Calculated properties

Formula; Space group; Theory; Effective mass of electrons [m_0]
C15H14BrNO4; P1, no. 1; r2SCAN+rVV10; 6.30
cobalt hydroxyarsenate; Pnnm, no. 58; r2SCAN+U; 0.45
beryllium metaphosphate; C2221, no. 20; r²SCAN; 0.59
BaMn2O4(O2)2; Fddd, no. 70; r²SCAN; 6.80